Computed values

Task: estimate the Boltzmann equation in r2SCAN+rVV10, with Ag's mass set to 63.5 result for tetragonal silver gallium telluride (AgGa5Te8) [P-42m] (temperature: 300, mass of: Ag, mass: 63.5).
Answer: mean lattice thermal conductivity at 300 K by the Boltzmann equation in r2SCAN, with one element's mass changed 3.25 W/(m K), lattice thermal conductivity in its best direction at 300 K by the Boltzmann equation in r2SCAN, with one element's mass changed 4.07 W/(m K), lattice thermal conductivity in its worst direction at 300 K by the Boltzmann equation in r2SCAN, with one element's mass changed 1.59 W/(m K), ratio of the best direction's lattice thermal conductivity to the worst's at 300 K by the Boltzmann equation in r2SCAN, with one element's mass changed 2.57, mean lattice thermal conductivity with one isotope of each element at 300 K by the Boltzmann equation in r2SCAN, with one element's mass changed 3.29 W/(m K) and mean width of the phonons, as a share of their frequency, at 300 K by the Boltzmann equation in r2SCAN, with one element's mass changed 1.41 %